First-principles data

Crystal	Space group	Method	Remark	E_f [eV/atom]
Mo₃SnS₅Te₃	P3m1, #156	DFT (LDA)	doubtful: it includes the strain energy of another functional's geometry	-0.57
YHfPt4Al2	P-6m2	DFT (LDA)	doubtful: it includes the strain energy of another functional's geometry	-1.16
half-Heusler BiPtLu	-	DFT-r2SCAN	-	-1.10
AgCuMg₄	P4/mmm, #123	DFT-HSE06	-	-0.11